RPBE gives the (111) surface of Mg2Si (space group Fm-3m) (18.3 Å film) a CBM depth below vacuum of 2.73 eV.

r2SCAN meta-GGA gives Ge₂Pb₂S₃Te₃ (space group Cm, no. 8) (remark: doubtful: it includes the strain energy of another functional's geometry) a heat of formation of -0.12 eV atom⁻¹.

r2SCAN meta-GGA gives the (010) surface plane of Ni₂Pd₃PtSi₃ (space group Amm2, no. 38) (slab thickness = 15.8 Å) a calculated bandgap energy of 0.00 eV.

PW91 gives the (001) surface plane of IrNa₄O₄ (space group I4/m, no. 87) (slab thickness = 9.4 Å) (remark: doubtful: it includes the strain energy of another functional's geometry) a surface energy per unit area of 0.44 J/m2.

DFT-LDA gives AlGa₃Li₄O₈ (space group C2, no. 5) a me* of 0.43 m_0.

PET-MAD-S 1.6 (machine-learned potential) predicts that P_Sb (site 2 of 2) in BiGa₄Sb₃ (space group P4̄m2, no. 115) (substituted fraction x = 1/12) has a substitution energy of -0.09 eV.

DFT (PBEsol) predicts that the (010) surface plane of Co₂FeMn (space group Imm2, no. 44) (slab thickness = 8.0 Å) has a workfunction of 4.83 eV.

PET-OMat-S+D3(BJ) (machine-learned potential) gives HfO₄V (space group P2₁, no. 4) a G_VRH of 104.5 GPa, a modulus of elasticity (Hill average) of 263.2 GPa, a VRH Poisson's ratio of 0.260, a longitudinal sound velocity vl (polycrystalline) of 6.422 km s⁻¹, a S-wave velocity of the polycrystalline material of 3.658 km s⁻¹ and a Debye temperature (elastic) of 554.5 K.

DFT-LDA predicts that the (11-20) surface of KCaCO3F (space group P-6m2) (5.2 Å film) has a CBM depth below vacuum of 2.03 eV.

DFT-LDA predicts that a 2D sheet of MoO₆W (space group Pmn2₁, no. 31) (1-layer slab) (remark: doubtful) has an IP of 8.86 eV.

r2SCAN meta-GGA gives vacancy-ordered double perovskite Cl₆PdRb₂ a lattice constant a of 9.940 angstrom. Experimentally, it has a = 9.87 Å (cubic).

r2SCAN meta-GGA predicts that a neutral Li interstitial in HfZrGe2O8 (space group I-4) (24-atom cell) has a maximum displacement of a host atom from its unrelaxed position of 0.173 angstrom.

PET-MAD-S 1.6 (machine-learned potential) gives the (11-20) surface of Ga2AlSb3 (space group P3m1) (6.6 Å film) a surface energy per unit area of 0.62 J/m2.

PBE0@PBE gives the (001) surface of SrF2 (space group Pnma) (7.4 Å film) a CBM depth below vacuum of 0.68 eV.

LAK predicts that the (110) surface of AlN (space group Fm-3m) (21.5 Å film) has a CBM depth below vacuum of 3.00 eV. When AlN (phase not stated) is measured, the electron affinity is 1.9 eV (clean surface, approximate).

PET-OMAD-S (machine-learned potential) predicts that Cd8S4Te3Se (space group P3m1) has a heat of formation of -0.49 eV atom⁻¹.

DFT (PBEsol) predicts that a neutral H interstitial in Ge5C (space group I-4m2) (30-atom cell) has a maximum displacement of a host atom from its unrelaxed position of 0.564 angstrom.

r2SCAN meta-GGA predicts that neutral Vac_Ga (8-fold site) in Ga₄Ti₅ (space group P6₃/mcm, no. 193) (cell size N_atoms = 36) (remark: doubtful: the average over energy may be far from the value at the Fermi level itself, and can even change the other way) has a mean density of states in a window of roughly ±0.4 eV centred on EF of 0.991 states/eV per atom.

DFT (PBE) gives the (112̄0) surface plane of PtTe (space group R3̄m, no. 166) (slab thickness = 7.9 Å) a nearest-neighbor distance averaged over all atoms of 2.606 angstrom, a film thickness t from the outermost nuclear positions of 6.253 angstrom and a shortest nearest-neighbor distance of 2.593 angstrom.

DFT (PBE) predicts that the (112̄0) surface plane of Cd₅S₄Se (space group R3m, no. 160) (slab thickness = 8.5 Å) has an IP of 5.95 eV.

r2SCAN meta-GGA gives the (110) surface plane of body-centered tetragonal In (slab thickness = 9.7 Å) a mean density of states in a window of roughly ±0.2 eV centred on EF of 0.442 states/eV per atom.

PET-MAD-S 1.6 (machine-learned potential) predicts that Ru₂S₂SeSn (space group Pc, no. 7) has a cell volume per atom of 17.9 Å^3/atom.

r2SCAN meta-GGA predicts that the (001) surface plane of cubic Si₂Sr (slab thickness = 8.1 Å) (remark: doubtful) has a workfunction of 3.52 eV.

r2SCAN meta-GGA gives a 2D sheet of HfTe₂ (space group P3̄m1, no. 164) (thickness of 3 layers) a workfunction of 4.83 eV.